{"compound": "H_i near a-SiO2 on β-Ga2O3(010)", "system": "2.1 Å into the β-Ga2O3 from interface 2, bonded to 1 O at charge +1, bonded to 1 O at charge -1", "method": "TASK", "remark": "one site in one model; shallow levels aren't counted; the H stays a proton, with its electrons on the stack's own atoms", "preferred charge state for Fermi level at VBM (β-Ga2O3) [e]": 1, "favored defect charge state with the Fermi level at EC of β-Ga2O3 [e]": -1}